Q: What does DFT (r2SCAN) give for UFe2P2 (I4/mmm)?
A: The interband ε_2 at 3 eV is 10 and the interband ε_2 at 5 eV is 10.

Q: What does DFT (r2SCAN) give for Li6CuF8 (I4/mmm)?
A: The magnetic moment at the Cu site is 0.77 Bohr magnetons.

Q: What does DFT (r2SCAN) give for YSc4Pd5 (P4/mmm)?
A: The unscreened free-electron (Drude) plasma energy is 5.40 eV, the lowest of the three principal unscreened plasma energies is 3.35 eV, the energy of the lowest plasmon mode is 10.72 eV, the localized surface plasmon resonance quality factor −ε_1/ε_2 at 633 nm is 0.89, the fraction of incident sunlight absorbed by an opaque specimen is 37 % and the visible light transmittance of a 10 nm film is 56 %.

Task: estimate the r²SCAN+rVV10 result for Na3Sr2NbSe6 (C2/m).
Answer: formation energy from the elements -1.51 eV atom⁻¹